DFT results

amorphous form of InGaZnO₄, Ga atom (with a share of the trapped electrons; neighbours O at 1.84, 1.97 and 2.02 Å; nearest metal Zn at 2.58 Å; 1.48 Å from the defect) at an O vacancy holding one H (charge -1; as H on metal; the missing O was bonded to 1 In and 2 Ga; nearest metals Ga at 1.5 Å, Zn at 1.6 Å, Zn at 2.3 Å, Ga at 2.5 Å and Ga at 3.0 Å) by HSE06 on r2SCAN geometries (remark: such values missed their lab check; a learned potential made the glass; metals trap two of the electrons, and in HSE06 such forms are almost never as stable as charge +1) => ⁷¹Ga quadrupolar coupling constant C_Q -30.9 MHz, ηQ 0.53